DFT results

CdGa4O7 (C2/c); GFN1-xTB (tight binding); bulk modulus K: 47 GPa
Li3Al2GaO6 (C2/m); PBEsol; bulk modulus K: 144 GPa
Ba3Sr2CaO6 (C2); MACE-MPA-0 (machine-learned potential); bulk modulus K: 68 GPa
Sc12Ir2Te3Se (P-6); PET-OMAD-S (machine-learned potential); bulk modulus K: 77 GPa
CuIn2AsTe2 (I-4m2); PBEsol; bulk modulus K: 52 GPa
MgPdGa (P-62m); SevenNet-0 (machine-learned potential); bulk modulus K: 84 GPa
Au2Ga2Sb (P63/mmc); PBEsol; bulk modulus K: 93 GPa
V3Mo2Ru (P4/mmm); MACE-MPA-0 (machine-learned potential); bulk modulus K: 276 GPa